Calculated properties

GeHfO4 (space group Cmmm) | LDA+U | electron band mass 0.35 m0
Zr2Cu2Ag2InAl (space group P-4m2), on the lattice of Zr2Pd2Ag2InAl | r²SCAN+SOC | density of states N(E) averaged over approximately E_F ± 0.2 eV 0.346 states/eV per atom
CdCu2SiS4 (space group I-42m, #121) | AK13 | directionally averaged hole effective mass (harmonic mean) 0.913 m0
intermetallic Mg2PtPd (space group I4/mmm, #139) | WC | density of states N(E) averaged over approximately E_F ± 0.2 eV 0.230 states/eV per atom | average Fermi velocity 10.34 10⁵ m/s
Rb2NaNbO4 (space group I-42m) | DFT-PBEsol | static dielectric constant κ 6.1
ordered CdSi0.5Ge0.5PBi (space group C2, #5) | PET-OMat-S (machine-learned potential) | heat of formation 0.09 eV per atom
ZnAt2 (space group I-42d, #122) | mTASK | electron band mass 0.41 m0
potassium strontium tin telluride (K2SrSnTe4) (space group I-42m, #121), uniaxial [100] strain of +1.5% | DFT-PBEsol (remark: doubtful) | mean clamped-ion dielectric constant 7.283 | mean long-wavelength refractive index 2.699
monoclinic barium carbonate | DFT-PBEsol | computed lowest direct band-gap energy E_dir 4.585 eV
InGa5TlSb7 (space group R3m) | PET-OMat-S+D3(BJ) (machine-learned potential) | lowest ω_opt(Γ) (< 0 if imaginary) 16.19 cm-1
V2ZrS2Se4 (space group C2/m, #12) | r²SCAN+rVV10 | computed band gap 0.00 eV
PbInI2Br (space group Cm, #8) | DFT-PBEsol | heat of formation -0.76 eV per atom
spinel cadmium indate, under biaxial strain of -2.4% in the (111) plane | SOGGA11 | E_strained − E_unstrained 12.22 meV/atom | ⟨σ_∥⟩ (tension positive) -5.227 GPa
Ti4VC4 (space group I4/m) | RPA@r²SCAN | heat of formation -0.79 eV per atom
intermetallic NiHf (space group P2_1/m, #11) | hybrid DFT (HSE06) | atomic volume 16.1 Å3/atom
Al3PAs2 (space group I-4m2, #119) | hybrid DFT (HSE06) | computed lowest direct band-gap energy E_dir 2.538 eV
wurtzite boron phosphide | DD-RSH-CAM | computed band gap 1.76 eV; vs lab value: BP (adamantine, F-43m): band gap 2.0 eV (300 K)
sodium lithium cadmium oxide (NaLiCdO2) (space group P3m1, #156), under biaxial strain of -1.5% in the (11-20) plane | r²SCANh | computed band gap 2.28 eV
HfAg5 (space group P-62m) | r²SCAN+SOC | heat of formation 0.05 eV per atom
YPtAg (space group Cmcm) | hybrid DFT (HSE06) | atomic volume 20.5 Å3/atom
calcium palladium aluminum germanide (CaPdAlGe) (space group R3m, #160) | PET-MAD-S 1.6 (machine-learned potential) | C44 28.42 GPa | isotropic Poisson ratio (VRH) 0.293 | longitudinal wave speed c_L in a polycrystal 4.822 km/s | aggregate shear-wave velocity V_S 2.610 km/s | Debye temperature derived from elastic moduli 315.5 K
AgBSeS (space group Cc, #9) | DFT (r2SCAN) | electron band mass 0.77 m0
ordered In0.5Ga0.5Sb0.75As0.25 (space group P3m1, #156), under biaxial strain of +3% in the (0001) plane | DFT (r2SCAN) | strain perpendicular to the (0001) plane -1.275 %
In2BNP2 (space group Cm, #8), uniaxial [001] strain of -1.5% | DFT (r2SCAN) | distance from In to its farthest first-shell neighbor 2.213 angstrom | average lateral strain 0.522 %